Ge4SeS3 (P-1), Y on Ge's site, an ordered alloy, on the 2i site with 3 S neighbours at a mean 2.44 Å by DFT-HSE06 → distance between Y and its nearest neighbor S in the +1 charge state 2.71 Å, displacement of Y from the lattice site in charge state +1 0.45 Å